Compound; Space group; Case; Theory; a-axis ρ₀λ figure of merit in the constant-mean-free-path approximation [×10⁻¹⁶ Ω m²]; ρ₀λ product along c (constant mean free path approximation) [×10⁻¹⁶ Ω m²]; ρ·λ (constant-MFP model, with ρ taken as 3/Tr σ) [×10⁻¹⁶ Ω m²]
Hf2CuSb3; P-4m2; r2SCAN structure; r2SCAN+SOC; 14.3; 37.4; 18.0